- free-standing (101) slab of polar orthorhombic (Pca21) ZrO2 with 8 cation layers, polar axis c, with 5 H2O taken up on each face per 37 Å² cell: r²SCAN+rVV10 (remark: not checked against measurements; it may have no barrier to the lower form; only metastable) mean bond length in cation layer 1 (counted from the polarization's positive face) 2.133 Å, mean bond length in cation layer 2 (counted from the polarization's positive face) 2.136 Å, mean bond length in cation layer 3 (counted from the polarization's positive face) 2.143 Å, mean bond length in cation layer 4 (counted from the polarization's positive face) 2.131 Å, mean bond length in cation layer 5 (counted from the polarization's positive face) 2.136 Å, mean bond length in cation layer 6 (counted from the polarization's positive face) 2.134 Å
- free-standing (111) slab of polar orthorhombic (Pca21) HfO2 with 4 cation layers, polar axis c, 1×2 cell, with 1 × (O²⁻ added on the positive face and O²⁻ taken off on the negative face) per 90 Å² cell: r²SCAN+rVV10 (remark: not checked against measurements) mean bond length in cation layer 1 (counted from the polarization's positive face) 2.094 Å, mean bond length in cation layer 2 (counted from the polarization's positive face) 2.133 Å, mean bond length in cation layer 3 (counted from the polarization's positive face) 2.131 Å, mean bond length in cation layer 4 (counted from the polarization's positive face) 2.101 Å
- a free-standing (110) film of 8 cation layers cut from monoclinic (P21/c) Hf0.5Zr0.5O2, Hf and Zr in alternate planes, at +1.5% biaxial strain, bare: r²SCAN+rVV10 (remark: not checked against measurements) mean bond length in cation layer 1 (counted from the face with the higher vacuum level) 2.078 Å, mean bond length in cation layer 2 (counted from the face with the higher vacuum level) 2.137 Å, mean bond length in cation layer 3 (counted from the face with the higher vacuum level) 2.132 Å, mean bond length in cation layer 4 (counted from the face with the higher vacuum level) 2.141 Å, mean bond length in cation layer 5 (counted from the face with the higher vacuum level) 2.139 Å, mean bond length in cation layer 6 (counted from the face with the higher vacuum level) 2.133 Å